Calculated properties

At the HSE06 on r2SCAN geometries level, an O atom (bonded to 2 Ga and 2 Zn; to 3 Ga and 1 Zn without the defect; 1.83 Å from the defect) at an O vacancy (charge +2; the missing O was bonded to 2 Ga and 1 Zn; nearest metals Zn at 1.6 Å, Ga at 2.3 Å, Ga at 2.3 Å, Ga at 2.6 Å and Ga at 3.2 Å) in InGaZnO₄ in the amorphous phase (remark: such values missed their lab check; a learned potential made the glass) shows a ¹⁷O quadrupole coupling constant (C_Q) of -1.09 MHz.